Simulation summary

When orthorhombic La4HF3Cl8 (Imm2) is calculated with HSE06+D3, the theoretical Eg^dir is 5.580 eV.
We ran GGA-PBEsol on monoclinic Al6AsP5 (Cm) (uniaxial [001] strain of +1%) and found that its theoretical Eg^dir is 1.613 eV.
When monoclinic C12H8N4O2 (C2/m) is calculated with MGGAC, the theoretical Eg^dir is 1.736 eV.
When monoclinic C26H12F2N2O4 (P21/c) is calculated with r²SCAN+D3(BJ), the theoretical Eg^dir is 1.761 eV.
When SiGeO4 (P-3m1) is calculated with HSE, the theoretical Eg^dir is 5.517 eV.
When C6H5N3OSe (P21) (at 6 GPa) is calculated with r²SCAN+D3(BJ), the theoretical Eg^dir is 2.272 eV.
We ran r²SCAN on tetragonal Ca2ScO3F (P4/nmm) and found that its theoretical Eg^dir is 4.491 eV.
We ran HSE on rhombohedral Zn2HfSiO6 (R3) and found that its theoretical Eg^dir is 5.351 eV, its Hill shear modulus is 113.1 GPa, its VRH-averaged elastic modulus E is 291.1 GPa, its elastic tensor component C11 is 432.2 GPa, its elastic tensor component C12 is 179.1 GPa and its elastic tensor component C13 is 144.7 GPa.